Computed values

| Formula | Symmetry | System | Theory | Remark | Result |
|---|---|---|---|---|---|
| HI adsorbed on Ni(111) | - | - | r2SCAN+rVV10//rev-vdW-DF2 | the same calculation in rev-vdW-DF2 missed its lab check; some starts fell apart, so it may be short-lived | adsorption energy (negative values indicate binding) -0.66 eV |
| aqueous [Sc(C3H2O4)(H2O)4]⁺ | - | octahedral, singlet, ligand bound by 2 carboxyl O; ligand, in any protonation state: malonate | ωB97M-V/SMD//B3LYP-D4 with no outer waters | - | IAO charge on Sc 1.47 e; intrinsic atomic orbital charge on the malonate ligand -1.28 e; mean IAO fragment charge per aquo ligand 0.20 e; IAO charge on the most positive H 0.449 e |
| gas-phase reaction NiCl2 + SiH4 → NiHCl + SiH3Cl | - | - | PBE0-D3(BJ) | - | magnitude of the imaginary frequency at the transition state 178 cm^-1; transition-state Si-H bond length (bond being broken) 1.727 Å; transition-state Ni-Cl bond length (bond being broken) 2.216 Å; Ni···H separation in the TS structure for the nascent bond 1.593 Å; Cl···Si separation in the TS structure for the nascent bond 2.363 Å |
| the aqueous cleavage of the Hf-N bond of Hf(OH)3-NH2 (a cluster model of the oxidised surface of a nitride of Hf) by HCl | - | 3 further explicit waters, etchant at 1 mol/L, its parts already together, a path on which the metal first binds the new group | ωB97M-V/SMD//B3LYP-D4 | this method missed its lab check; includes the metal's uptake of water; the metal may hold too few waters | Gibbs free energy of association of the separated reactants into the reactant complex at 25 °C -172.9 kJ mol⁻¹; activation free energy from the separated reactants to the first transition state (Hf–Cl bond formation) at 25 °C -132.4 kJ mol⁻¹; ΔG of the intermediate vs. separated reactants (bond intact, new ligand other than H2O on the metal, 25 °C) -169.8 kJ mol⁻¹; free-energy change from the separated reactants to the second transition state (Hf–N bond scission accompanied by hydrogen transfer) at 25 °C -108.4 kJ mol⁻¹; relative Gibbs energy of the post-reaction complex (25 °C, separated reactants as zero) -167.8 kJ mol⁻¹ |
| fluorite-type CoSi2 | Fm-3m | interstitial He, in the lowest form on its migration path | r2SCAN | not checked against measurements | principal value of the isotropic elastic dipole tensor, P (positive = expansive) 4.7 eV |
| amorphous multicomponent oxide with In, Ga and Zn cations in a mole ratio of 10:1:1 | - | O atom (bonded to 2 In and 1 Zn; 3.22 Å from the defect) at an O vacancy holding one H (charge +1; as H on metal; the missing O was bonded to 3 In; nearest metals In at 1.8 Å, In at 2.2 Å, In at 2.3 Å, In at 3.2 Å and In at 3.6 Å) | LAK on r2SCAN geometries | such values missed their lab check; a learned potential made the glass | ¹⁷O quadrupole coupling constant (C_Q) 3.71 MHz |
| isolated system of one neutral aluminum atom and one neutral chromium atom | - | zero of energy at infinitely separated atoms, lowest electronic state obtained | scalar-relativistic CCSD(T) | not checked against measurements | interatomic potential at 0.15 Å 10732.9 eV; interatomic potential at 0.2 Å 6127.0 eV; interatomic potential at 0.25 Å 3878.5 eV; interatomic potential at 0.3 Å 2642.1 eV; interatomic potential at 0.35 Å 1793.4 eV; interatomic potential at 0.4 Å 1246.4 eV |
| C2H6 adsorbed on Si-terminated C49-TiSi2(021) (axes a < c < b) | - | - | rev-vdW-DF2 | - | ΔE_ZPE upon adsorption 0.01 eV; net Bader charge of the adsorbate -0.03 e; work-function difference between the surface with and without the adsorbate, one adsorbate per 1.36 nm² -0.06 eV; highest harmonic vibrational frequency of the adsorbate 3008 cm^-1 |
| ScNi₂In | Fm3̄m, cubic | single-crystalline, (001) top surface, in-plane current with I ⟂ [110], specularity parameter p = 0 at all surfaces | r2SCAN + a Boltzmann size-effect model | not checked against measurements; its bulk resistivity comes from a calculation that missed its lab check | film resistivity ρ at t = 5 nm, T = 295 K 21.1 micro-ohm cm; film resistivity ρ at t = 10 nm, T = 295 K 18.0 micro-ohm cm; film resistivity ρ at t = 20 nm, T = 295 K 16.3 micro-ohm cm |
| the reaction CNC(CH3)NC* → CH3CNC* + CN* on Rh(111) | - | - | optB88-vdW//rev-vdW-DF2 | the same calculation in rev-vdW-DF2 missed its lab check | forward barrier Ea,fwd, referenced to the adsorbed reactant 1.88 eV |
| (100)-oriented Si₀.₅Ge₀.₅ in the 2×1 dimer reconstruction with one chemisorbed H at every dimer atom | - | N atom (in N2, which has no bond to the surface; bonded to N; one of 2 alike) of reacted N2O (split into N2 (with no bond to the surface) and O (on Si)), adsorbed at a surface density of 0.82 × 10¹⁴ per cm² | PBEsol ΔSCF on r2SCAN+rVV10 geometries | one random arrangement of the alloy; other products may be lower; less sure, as electrons probably drifted into a level that the hole pulls down; a charge-transfer final state, so the main line may lie higher | N 1s BE (vs. E_vac of the adsorbate-free surface, one-point calibration to experiment) 405.71 eV |
| 4H-SiC | P63mc | interstitial B, net spin 1 μB at charge 0 and 0 μB at charge -1 | DD-r2SCAN | one charge is never the lowest (negative U) | (0/−1) thermodynamic transition level above the valence band edge 2.47 eV; (0/−1) thermodynamic transition level below the conduction band edge 1.04 eV |
| gas-phase dissociation RhCp(C4H6) → RhCp + 1,3-C4H6 | - | ligand: butadiene | B2GP-PLYP-D3(BJ)//ωB97X-D3(BJ) | not checked against measurements | BDE(0 K) 3.76 eV |
| (N₂)_i in a-GaZnO (Ga:Zn = 5:1) | - | adjacent to a void, where the 0 charge state is an intact N₂ molecule with one N coordinated to no cation and the other to Ga at 2.27 Å, EF at the conduction band edge, with respect to gaseous N₂ | HSE06 (relaxed in HSE06) | a learned potential made the glass; not checked against measurements; without dispersion; one site in one model | ΔEf (charge 0) 1.24 eV |
| the gas-phase dissociative ionization e⁻ + Si(nPr)F2 → SiF2⁺ + nPr + 2 e⁻ | - | - | B2GP-PLYP-D3(BJ)//ωB97X-D3(BJ) | not checked against measurements | thermochemical threshold Eth(0 K) 12.28 eV |
| isolated system of one neutral sodium atom and one neutral zirconium atom | - | in the lowest electronic state located | scalar-relativistic r2SCAN | - | energy difference ΔE between the second-lowest and lowest electronic configurations found at a separation of 2 Å 0.66 eV; energy difference ΔE between the second-lowest and lowest electronic configurations found at a separation of 2.2 Å 0.41 eV; energy difference ΔE between the second-lowest and lowest electronic configurations found at a separation of 2.4 Å 0.23 eV; energy difference ΔE between the second-lowest and lowest electronic configurations found at a separation of 2.6 Å 0.11 eV; energy difference ΔE between the second-lowest and lowest electronic configurations found at a separation of 2.8 Å 0.04 eV |